Calculated properties

Task: estimate the HSE06 on r²SCAN geometries result for an O atom (of a hydroxyl; neighbours Ga at 2.02 Å (which has 5 O), Zn at 2.07 Å (5 O), In at 2.23 Å (5 O); H at 0.974 Å; 0.97 Å from the defect) at interstitial H (charge +1; as a hydroxyl; nearest metals Zn at 2.6 Å, Ga at 2.7 Å, In at 2.7 Å, Zn at 2.7 Å and Zn at 2.8 Å) in melt-quenched amorphous InGaZnO4 (quench rate 270 K/ps) (remark: such values missed their lab check; a learned potential made the glass).
Answer: quadrupole coupling C_Q of ¹⁷O -6.08 MHz and field-gradient asymmetry η 0.42